crystal; system; theory; bond length from Au to the ligand's carboxyl O [Å]; bond length from Au to water [Å]
[Au(C₂HO₄)(H₂O)] in aqueous solution; "linear, singlet, ligand bound by 1 carboxyl O, protonated at carboxyl O; ligand, in any protonation state: oxalate"; B3LYP-D4/C-PCM with no outer waters; 2.031; 2.081